First-principles data

When the ZrO2 (101) (P4_2/nmc)/Ca2PI (0001) (R-3m) interface is calculated with r²SCAN+rVV10, the separation work is 0.21 J/m2, the minimum interfacial distance is 3.14 Å and the interface dipole potential is 0.50 eV.

In experiments on the interface of Ge with InP, the conduction band offset is 0.04 eV (Ge's edge is the higher, (110) face, amorphous Ge on InP(110), photoemission). We ran r²SCAN+rVV10 with HSE06 band edges on InP (110) (F-43m) covered by Ge (110) (Fd-3m) (remark: this method missed its lab check) and found that its conduction band lineup (film measured from the substrate) is 0.17 eV.